First-principles data

Q: What does r²SCAN+D3(BJ) give for C5H3I2N (space group Fmm2) (-0.75% uniaxial strain along [100])?
A: The harmonic average of the effective mass of holes over crystal directions is 1.013 m_e, the ΔE vs. the undeformed cell is 0.043 meV atom⁻¹ and the axial stress under uniaxial loading (tensile positive) is -0.116 GPa.